Computed values

stannite Ag2CdGeSe4 in #121 by DFT-PBEsol -> formation energy per atom -0.26 eV atom⁻¹
Ba2SiS4 in #11 by DFT-r2SCAN -> lowest Γ-point phonon frequency excluding acoustic modes (imaginary reported as negative) 58.07 cm⁻¹
TaWRu4Pt2 in I4/mmm by DFT-HSE06 -> second-order elastic constant C33 499.9 GPa, second-order elastic constant C44 272.9 GPa, Voigt-Reuss-Hill Poisson ratio ν_VRH 0.240, longitudinal acoustic velocity (polycrystalline average) 6.049 km s⁻¹, transverse wave speed cT in a polycrystalline solid 3.536 km s⁻¹, elastic-constant Debye temperature TD 480.4 K
NiAs-type MgTe in P63/mmc, +0.5% biaxial strain in the (0001) plane by DFT-PBEsol -> total (electronic + ionic) dielectric constant 19.4 [lab value: unstrained MgTe (β, wurtzite, P63mc): static permittivity = 6.1]
BaAgSeF in #129 by DD-RSH-CAM -> calculated bandgap energy 2.82 eV
Sr3FeNb2O9 (strontium iron niobium oxide) in #164 by DFT-r2SCAN -> lowest Γ-point phonon frequency excluding acoustic modes (imaginary reported as negative) 40.70 cm⁻¹
Ga2Al5P7 (gallium aluminum phosphide) in #160, in the unit cell of Ga2Al5As7 by DD-RSH-CAM+SOC -> calculated minimum direct energy gap 2.466 eV
Ga2MoWO8F2 in P-4m2, -1.6% uniaxial strain along [100] by PET-OMat-S+D3(BJ) (machine-learned potential) (remark: without LO-TO splitting) -> top zone-centre optical mode 973 cm⁻¹
Cu4AlGaS6 (copper aluminum gallium sulfide) in #8, -1.2% (001) biaxial strain by DFT-r2SCAN -> a 6.389 Å, unit-cell edge length b 11.03 Å, lattice parameter c 6.510 Å, density 4.203 g/cc, mean nearest-neighbour distance 2.249 Å, shortest center-to-vertex distance in the Al coordination polyhedron 2.239 Å
Rb2AgRhF6 (rubidium silver rhodium fluoride) in #225 by DFT-r2SCAN -> one-third of the trace of the high-frequency dielectric tensor 3.147, mean long-wavelength refractive index 1.774, double refraction (ne − no) 0.000
NbRu4Zn2Ge (niobium ruthenium zinc germanide) in #123 by rSCAN -> formation energy per atom -0.27 eV atom⁻¹
WMoTeS2Se in #6 by r²SCAN+rVV10 -> volume 20.8 Å³ per atom
Pb3SnSTe3 in R3m, +2% uniaxial strain along [0001], other dimensions held by PET-OMAD-S (machine-learned potential) (remark: without LO-TO splitting) -> top zone-centre optical mode 177 cm⁻¹
LaAuSe2 (lanthanum gold selenide) in #58 by PET-OMat-S (machine-learned potential) -> volume 29.1 Å³ per atom
SnSiC in #44 by DFT-PBEsol (remark: without LO-TO splitting) -> top zone-centre optical mode 603 cm⁻¹
MgCu2GeSe4 in #121, under uniaxial strain of +3% in the [001] direction, other dimensions fixed by DFT-PBEsol (remark: without LO-TO splitting) -> top zone-centre optical mode 279 cm⁻¹
CaCdGe in P4/nmm, on the lattice of CaMgGe by PET-MAD-S 1.6 (machine-learned potential) (remark: without LO-TO splitting) -> top zone-centre optical mode 194 cm⁻¹
PtBiTe (platinum bismuth telluride) in #31 by DFT-r2SCAN -> volume 26.4 Å³ per atom
Ca3S2Se in #164 by WC -> volume 23.4 Å³ per atom
Co2Cu2Al intermetallic in #139 by DFT-PBEsol -> electronic density of states near the Fermi level (within about 0.2 eV) 1.025 states/eV per atom, near-EF spin polarization -60.35 %, Hill-averaged shear modulus GH 74.57 GPa, Young's modulus (Voigt–Reuss–Hill average) 197.5 GPa, second-order elastic constant C11 235.8 GPa, second-order elastic constant C12 157.8 GPa
Mg4ZnCdS6 (magnesium zinc cadmium sulfide) in #12, pressurized to 10 GPa by DFT-PBEsol -> lowest Γ-point phonon frequency excluding acoustic modes (imaginary reported as negative) 83.64 cm⁻¹, one-third of the trace of the high-frequency dielectric tensor 6.634, mean long-wavelength refractive index 2.576
Fe3CoPd2 intermetallic in #123 by DFT-r2SCAN (remark: without LO-TO splitting) -> top zone-centre optical mode 264 cm⁻¹
NaKSeS in #156 by SCAN -> formation energy per atom -0.96 eV atom⁻¹
B19 TiPd in #51, +2.25% [001]/[100] shear strain by OFR2 -> electronic density of states near the Fermi level (within about 0.2 eV) 1.096 states/eV per atom, mean Fermi velocity ⟨vF⟩ 3.108 10⁵ m/s, E_strain 0.786 meV/atom, τ_shear 0.819 GPa